First-principles data

DFT-PBEsol run on Nb2WB6 (R-3m, #166) finished: DOS near E_F (about ±0.2 eV) = 0.407 states/eV per atom
DFT-PBEsol run on Cd2HgZnS4 (P-4m2, #115) finished: bulk modulus B_0 = 65 GPa